Calculated properties

formula; space group; functional; V/N [Å3/atom]
GaN2Sc; #156; PET-OMat-S+D3(BJ) (machine-learned potential); 12.9
K2MgF4; I4/mmm; r2SCAN; 14.6